First-principles data

## FeS2O6 in P-1
HSE06 results
remark: with a line 85% as strong at 1111 cm⁻¹
strongest Raman line above 50 cm⁻¹ in HSE06: 303 cm⁻¹

## sinoite (Si2ON2)
HSE06 results
strongest Raman line above 50 cm⁻¹ in HSE06: 183 cm⁻¹
scattering efficiency of the strongest Raman line above 50 cm⁻¹ in HSE06: 54.6 10⁻⁹ per cm and steradian
scattering efficiency of all the Raman lines above 50 cm⁻¹, longitudinal ones aside, in HSE06: 72.2 10⁻⁹ per cm and steradian
share of the strongest Raman line in the spectrum's area, in HSE06: 76 %
highest vibration at Γ, without the longitudinal shift, in HSE06: 1089 cm⁻¹

## MgCd2Te3 in Cc
HSE06 results
remark: with a line 94% as strong at 50 cm⁻¹
strongest Raman line above 50 cm⁻¹ in HSE06: 58 cm⁻¹

## NO3Br in P2_12_12_1
HSE06+D3 results
remark: with a line 80% as strong at 245 cm⁻¹
strongest Raman line above 50 cm⁻¹ in HSE06: 365 cm⁻¹